Calculated properties

optB86b-vdW on r2SCAN geometries predicts that germanium impurity atoms dissolved in WN (#221) (rich limits set by the pure elements or spontaneous vacancies, ignoring other compounds) (remark: not checked against measurements) has an equilibrium activation energy of diffusion as an interstitial, from its most stable site (W-rich) of 4.82 eV and an equilibrium activation energy of diffusion as an interstitial, from its most stable site (N-rich) of 4.82 eV.
r2SCAN on HSE06 geometries gives a Lu–Zr defect pair (Lu_Hf–Zr_Hf) in m-HfO2 (charge 0, spin 1/2, about C1 symmetry, nucleus: O with 2 Hf at 2.11 to 2.21 Å and 1 Lu at 2.25 Å, with the most spin) a quadrupole coupling eQVzz/h of ¹⁷O of -11.1 MHz and a net spin on the atom (in its Voronoi cell) of 0.637 electrons.
G0W0@ωB97X-D3(BJ)//ωB97X-D3(BJ) predicts that gaseous In(NH2)2 (name: diamidoindium) (remark: not checked against measurements) has a binding energy of occupied level 1 (counted from the highest, with levels of like energy grouped) of 7.7 eV, a binding energy of occupied level 2 (counted from the highest, with levels of like energy grouped) of 9.3 eV, a binding energy of occupied level 3 (counted from the highest, with levels of like energy grouped) of 9.8 eV, a binding energy of occupied level 4 (counted from the highest, with levels of like energy grouped) of 11.6 eV, a binding energy of occupied level 5 (counted from the highest, with levels of like energy grouped) of 12.0 eV and a binding energy of occupied level 6 (counted from the highest, with levels of like energy grouped) of 13.7 eV.
ωB97X-D3(BJ) predicts that the saddle point for the gas-phase IrCl(CO)3 + Si2H6 → IrH(CO)3 + SiH3SiH2Cl ligand-exchange reaction (singlet path, step 2 of 2) has a magnitude of the imaginary frequency of 249 cm-1, a Ir-Si distance (additional bond between the two reactants) of 2.69 Å, a Ir-Si Mayer bond order (additional bond between the two reactants) of 0.34 and a total Hirshfeld charge on the first reactant's atoms of 0.08 e.
HSE predicts that a C–Ca defect pair (C_O–Ca_Al) in alpha-Al2O3 (charge 0, spin 1/2, about C1 symmetry, nucleus: Al with 5 O at 1.85 to 1.99 Å and 1 C at 2.14 Å, 2.14 Å from the atom with the most spin) (remark: this charge is never the stable one; the isotropic part lacks core polarization) has an isotropic ²⁷Al hyperfine coupling a of 64.8 MHz and an axial ²⁷Al hyperfine coupling b (A∥ = a + 2b) of 7.90 MHz.
RPBE//rev-vdW-DF2 gives adsorbed SiFCH3 on Co/Si-terminated CoSi2(110) (remark: the same calculation in rev-vdW-DF2 missed its lab check) a formation energy (against CH4(g), SiH4(g), HF(g) and H2(g)) of -0.99 eV.
r2SCAN+rVV10 predicts that the reaction O-AlEt2* + O3 → O-AlEt(OOOEt)* (oxidant's insertion; following O-H* + AlEt3 → O-AlEt2* + C2H6; the grafted Al is bonded to one O and one OH of the surface) on alpha-cristobalite SiO2 (101) surface, single silanol coverage 4.9 /nm² (1.63 nm² cell) has a length of the new Al-O bond in the product of 1.81 Å and a length of the new C-O bond in the product of 1.44 Å.
r2SCAN on PBEsol geometries gives randomly placed Zn atoms on Ir sites in Ir (Fm-3m) (2.9 per 100 lattice sites) a rough share of the projected density of states at the Fermi level (on Ir) of 100 % and a rough share of the projected density of states at the Fermi level (on Zn) of 0.0 %.